TiTa2Si6 (space group #63) was studied in r²SCAN+rVV10, where its density equals 7.32 g/cm3, its energy relative to competing phases equals 150 meV/atom, its cohesive energy per atom equals 5.98 eV/atom and its density of states at the Fermi level equals 0.43 per eV per atom.

Within r2SCAN meta-GGA, Ba2LuZrHO5 (space group #51) is found to have a formation energy per atom of -3.12 eV/atom.

A (221) slab of MnFeGa2 (space group #123) was studied in r2SCAN meta-GGA, where its surface energy per unit area equals 1.49 J/m2.

MnCoB8 (space group #10) was studied in r2SCAN meta-GGA, where its atomic volume equals 7.2 Å3/atom.

Within r2SCAN meta-GGA, Pb3LaRhTi3O12 (space group #146) is found to have an atomic volume of 12.3 Å3/atom.

A (0001) slab of Ni2ZrSi (space group #194) was studied in r2SCAN meta-GGA, where its surface energy per unit area equals 2.19 J/m2.

Ca4SnSe5 (space group #87) was studied in r²SCAN+rVV10, where its K0 equals 54 GPa.

Within HSE06 hybrid DFT, Ge2Se3S (space group #24) is found to have a calculated smallest valence-to-conduction band separation at the same k-point of 2.02 eV.

3R-NbS2 (space group #160) was studied in r²SCAN+rVV10, where its formation energy per atom equals -1.23 eV/atom. Measurements on NbS2 (phase not stated) find a formation enthalpy of -356 kJ/mol, or -1.23 eV/atom (298.15 K).

A (0001) slab of MgAs2O6 (space group #162) was studied in DFT (PBEsol), where its surface energy per unit area equals 0.93 J/m2.

Within r2SCAN meta-GGA, GdTi4C2O4 (space group #63) (remark: the magnetic order is undecided) is found to have a magnetic moment of 0.62 μB per atom.

Ti3Pt4C2 (space group #166) was studied in r2SCAN meta-GGA, where its calculated Eg equals 0.00 eV.

Ni5Ta3O12 (space group R3c) was studied in r2SCAN meta-GGA (remark: the magnetic order is undecided), where its largest atom-resolved magnetic moment equals 1.60 μ_B, its saturation magnetization equals 0.49 T, its magnitude of the spin polarization at the Fermi level equals 100 % and its energy gain of the FM state over the most stable alternative spin configuration equals 1 meV per magnetic atom.

Within HSE06 hybrid DFT, AgMgF3 (space group #62) is found to have a calculated Eg of 4.28 eV.

FeAlN2 (space group P3m1) was studied in r2SCAN meta-GGA, where its largest atom-resolved magnetic moment equals 3.31 μ_B, its saturation magnetization equals 0.00 T and its energy gain of the FM state over the most stable alternative spin configuration equals -574 meV per magnetic atom.

Within r2SCAN meta-GGA, PbCd5O4(BO3)2 (space group #62) is found to have a calculated Eg of 1.14 eV.

Ba7Ca16CuBr48 (space group Cm) was studied in r²SCAN0, where its density equals 3.46 g/cm3 and its energy relative to competing phases equals 39 meV/atom.

Within r2SCAN meta-GGA, LiCo3Al4 (space group #229) is found to have a K0 of 145 GPa.

Within r2SCAN meta-GGA, RbNbB2O6 (space group Cmc21) is found to have a density of 3.20 g/cm3, an energy relative to competing phases of 87 meV/atom and a cohesive energy per atom of 6.28 eV/atom.

Within r2SCAN meta-GGA, AcPdTl (space group #62) is found to have a density of 11.25 g/cm3, a cohesive energy per atom of 3.93 eV/atom and a density of states at the Fermi level of 0.467 per eV per atom.

Within r²SCAN+D4, H2Si2O3 (space group #150) is found to have a calculated smallest valence-to-conduction band separation at the same k-point of 7.55 eV.

A (102) slab of Zr2Fe3Ni (space group #51) was studied in r2SCAN meta-GGA, where its surface energy per unit area equals 2.31 J/m2.

Mg2PdO4 (space group #91) was studied in r²SCAN+rVV10, where its K0 equals 162 GPa.

Within HSE06 hybrid DFT, K3Mo4Tc2Sb3Se3 (space group #38) is found to have a calculated smallest valence-to-conduction band separation at the same k-point of 0.83 eV.

Within r2SCAN meta-GGA, Zr9Si7O32 (space group #121) is found to have a K0 of 219 GPa.

YAlO3 (space group Pnma) (start: r²SCAN) was studied in G0W0@r²SCAN, where its min. Eg^dir (G0W0, r2SCAN start) equals 8.37 eV and its r2SCAN-based G0W0 direct–fundamental gap difference equals 0.00 eV.

Hf32O15N32 (space group P1) was studied in r2SCAN meta-GGA, where its atomic volume equals 12.8 Å3/atom.

MnTiV4O14 (space group #147) was studied in r²SCAN+U, where its K0 equals 33 GPa.

Within r2SCAN meta-GGA, Sc12Ti12Ta8C31 (space group #221) is found to have a density of 6.83 g/cm3, an energy relative to competing phases of 38 meV/atom, a cohesive energy per atom of 7.24 eV/atom and a density of states at the Fermi level of 0.14 per eV per atom.

Within r2SCAN meta-GGA, HfSiPO2N3 (space group #14) is found to have a density of 6.02 g/cm3, an energy relative to competing phases of 89 meV/atom and a cohesive energy per atom of 6.16 eV/atom.

Within HSE06 hybrid DFT, Y2Hf2O7 (space group #40) is found to have an atomic volume of 12.8 Å3/atom.

Within r2SCAN meta-GGA, Li4CaW3O12 (space group #13) is found to have a K0 of 81 GPa.